{"compound": "amorphous InGaZnO4 of low density (4.75 g/cm³)", "system": "O atom (bonded to 2 In, 1 Ga and 1 Zn at 1.85 to 2.48 Å), defect-free, quenched sample 6", "method": "LAK on r²SCAN geometries", "remark": "such values missed their lab check; a learned potential made the glass", "nuclear quadrupole coupling constant C_Q of ¹⁷O [MHz]": 2.77}